Calculated properties

crystal; symmetry; method; result
Al2SiO; I-42d, no. 122; r2SCAN; "mean Bader basin volume V_Bader of Al 6.5 Å3; mean Bader basin volume V_Bader of Si 33.1 Å3; mean Bader basin volume V_Bader of O 15.9 Å3"
Y2VIr4Ge3; P-4m2; r2SCAN; "mean Bader basin volume V_Bader of Y 14.9 Å3; mean Bader basin volume V_Bader of V 10.8 Å3; mean Bader basin volume V_Bader of Ir 22.8 Å3; mean Bader basin volume V_Bader of Ge 14.7 Å3"